DFT results

crystal  functional  minimum adatom–Co distance in the ground-state adsorption geometry [Å]  adsorption height at the most stable site, measured from the clean surface's topmost atom [Å]  Bader charge q in the most favorable site [e]  adatom local spin magnetic moment, magnitude, by Hirshfeld analysis at the energetically most favorable site [μB]  relative energy of the hcp site with respect to the fcc site [eV]
isolated N adatom on Co(0001)  RPBE  1.77  1.02  -0.91  0.07  -0.206